diffusion of the interstitial C along the coincidence interface of RuAl(110) with Si-terminated 3C-SiC(111), matched at 13:20 surface cells, rotated by 16.1°, SiC strained by 0.8% and -1.3%
functional: PBEsol
remark: the same calculation in r2SCAN missed its lab check; an idealized interface
migration barrier (along [001]): 1.54 eV
migration barrier (along [1-10]): 1.54 eV
migration barrier in the easiest direction minus the bulk's: -0.19 eV
migration barrier in the easiest direction minus the bulk's, plus the segregation energy: -0.26 eV

zirconium monocarbide in Fm3̄m, #225, diffusion of interstitial Nb
functional: optB86b-vdW on r2SCAN geometries
remark: not checked against measurements
migration barrier (in all three dimensions): 1.33 eV
solution energy at the highest saddle (against bulk Nb): 9.85 eV

trinickel silicide in Pm3̄m, #221, vacancy-mediated Au diffusion, on Ni's site, paired with a vacancy of Ni
functional: r²SCAN
remark: not checked against measurements; an upper bound; activation energies built on it missed their lab check
migration barrier (in all three dimensions): 1.34 eV
top of the highest hop in which the guest moves (above the lowest guest-vacancy pair): 0.68 eV

Mo3Si in Pm-3n, Ge migration by the vacancy mechanism, on Mo's site, paired with a vacancy of Mo
functional: RPBE on r2SCAN geometries
remark: not checked against measurements; an upper bound; activation energies built on it missed their lab check
migration barrier (in all three dimensions): 2.05 eV
top of the highest hop in which the guest moves (above the lowest guest-vacancy pair): 0.70 eV

zirconium disilicide in Cmcm, #63, diffusion of interstitial Mn, axes c < a < b
functional: PBEsol on r2SCAN geometries
remark: not checked against measurements
migration barrier (within the (010) plane): 4.03 eV
upper bound on the migration barrier (in all three dimensions): 5.55 eV
solution energy at the highest saddle (against bulk Mn): 3.44 eV

Ru₂Al₃ in I4/mmm, #139, vacancy-mediated Ag diffusion, on Ru's site, paired with a vacancy of Ru
functional: RPBE on r2SCAN geometries
remark: not checked against measurements; an upper bound; activation energies built on it missed their lab check
migration barrier (within the (001) plane): 3.10 eV
upper bound on the migration barrier (in all three dimensions): 6.13 eV
top of the highest hop in which the guest moves (above the lowest guest-vacancy pair): 1.95 eV

niobium mononitride in P6̄m2, #187, vacancy-mediated Fe diffusion, on Nb's site, paired with a vacancy of Nb
functional: r²SCAN
remark: not checked against measurements; activation energies built on it missed their lab check
migration barrier (within the (001) plane): 2.47 eV
upper bound on the migration barrier (in all three dimensions): 3.59 eV
top of the highest hop in which the guest moves (above the lowest guest-vacancy pair): 1.50 eV

H_i migration along the (111) twin boundary of MnP-structure NiSi
functional: PBEsol
remark: not checked against measurements
migration barrier (along [1-10]): 0.90 eV
migration barrier (in the plane, perpendicular to [1-10]): 0.90 eV
migration barrier in the easiest direction minus the bulk's: 0.57 eV
migration barrier in the easiest direction minus the bulk's, plus the segregation energy: -0.21 eV

titanium silicocarbide in P6₃/mmc, #194, vacancy-mediated Os diffusion, on Si's site, paired with a vacancy of Si
functional: r²SCAN
remark: not checked against measurements; activation energies built on it missed their lab check
migration barrier (within the (001) plane): 0.83 eV
top of the highest hop in which the guest moves (above the lowest guest-vacancy pair): 0.83 eV

diffusion of the O interstitial or interstitialcy along the (11-21) twin boundary in WC-type TaN
functional: RPBE
remark: not checked against measurements
migration barrier (along [1-100]): 2.81 eV
migration barrier (along [11-2-6]): 2.81 eV
migration barrier in the easiest direction minus the bulk's: -0.95 eV
migration barrier in the easiest direction minus the bulk's, plus the segregation energy: -2.29 eV

Re in P63/mmc, Fe migration by the vacancy mechanism, on Re's site, paired with a vacancy of Re
functional: r²SCAN
remark: not checked against measurements
migration barrier (in all three dimensions): 1.61 eV
top of the highest hop in which the guest moves (above the lowest guest-vacancy pair): 1.27 eV
solute-vacancy binding energy (positive if they attract): 0.11 eV

niobium disilicide in P6₂22, #180, diffusion of interstitial Pt
functional: optB86b-vdW on r2SCAN geometries
remark: not checked against measurements
migration barrier (along [100]): 1.55 eV
migration barrier (in all three dimensions): 1.89 eV
solution energy at the highest saddle (against bulk Pt): 3.77 eV